First-principles data

Compound & Case & Functional & Remark & Energy of reaction with all species adsorbed separately [eV] \\
\hline
the reaction Al(CH3CH(CH2)CH3)(dmap)* → Al(dmap)* + CH3CH(CH2)CH3* on Al-terminated Ni2Al3(10-11) & dmap: 1-dimethylamino-2-propoxide & RPBE//rev-vdW-DF2 & this method puts whole depositions too far uphill & -0.13 \\